DFT results

PBE predicts that AlGaInSb₃ (space group P3m1) has a formation energy of -0.13 eV/atom.
PBE predicts that Ni₃Pt₃Fe₂ (space group C2/m) has a density of states within about 0.2 eV of the Fermi level of 1.056 states/eV per atom, a spin polarisation near the Fermi level of -55.09 % and a largest spin moment on one atom of 2.814 μB.
LDA gives Zn₇HgS₆Se₂ (space group Cm) a mean electron effective mass of 0.13 m_e.
MEAM (force field) predicts that PdCo (space group R3̄m) (+2.25% uniaxial deformation along [0001]) has an energy relative to the unstrained cell of 6.556 meV/atom and a uniaxial stress, positive in tension of 7.172 GPa.
PBEsol gives TiO₂ (space group R3̄m) a mean electron effective mass of 0.94 m_e. In experiments on TiO2 (anatase, I41/amd), the electron mass is 1 m_e (smallest effective mass, slightly oxygen-deficient).
PBEsol gives HfSnN₂ (space group Ima2) a hole mass (harmonic mean over directions) of 0.686 m_e.
SevenNet-l3i5 (machine-learned potential) predicts that RbTeSeO6 (space group Imma) (remark: without LO-TO splitting) has a highest zone-center phonon frequency of 544 cm-1.
PET-OMat-S (machine-learned potential) gives SnPdPtSi (space group Pmc2₁) (-1.5% isotropic strain within the (010) plane) a volume of 17.8 Å³/atom.